DFT results

According to HSE06 hybrid DFT, Ga4NAs2Sb (I-42m) (at 1 GPa) has a min. optical phonon freq. at Γ (imag. as negative) of 83.48 1/cm.